Calculated properties

- Si(111), with one H on each top Si atom, etch step Cl2(g) → Cl (on a further Si) + Cl (on a further Si), with the surface's Si-Si and Si-Si parted (the first reaction of Cl2 near the Ge-Si back bond of (*Si)GeCl3), 1.15 nm² cell: r2SCAN+rVV10 (remark: not checked against measurements) E$_{ads}$ of the reactant prior to reaction (more negative = stronger binding) -0.27 eV, reaction energy relative to the separated reactants -0.84 eV
- α-quartz SiO2(0001) with 9.7 geminal silanols per nm², etch step (*O)2SiF(OH) + HCl(g) → (*O)SiClF(OH) + *OH (HCl breaking the Si-O back bond), 1.44 nm² cell: ωB97M-V//r2SCAN+rVV10 with a CCSD(T) cluster correction (remark: not checked against measurements) E$_{ads}$ of the reactant prior to reaction (more negative = stronger binding) -0.21 eV, reaction energy relative to the separated reactants 0.86 eV
- Si$_{0.5}$Ge$_{0.5}$(100)-(2×1) slab whose dimer atoms each carry one H, reaction Si-H* + SiH(NMe2)3 → Si-SiH(NMe2)2* + HNMe2 (ligand exchange on a hydrogen-ended surface), 1.22 nm² cell: RPBE//r2SCAN+rVV10 (remark: not checked against measurements; one random arrangement of the alloy) adsorption energy before reaction, E(adsorbed) − E(separated) 0.42 eV, overall reaction energy, from separated reactants to separated products 0.69 eV, reaction energy to the adsorbed product state, referenced to the separated reactants, before desorption 1.50 eV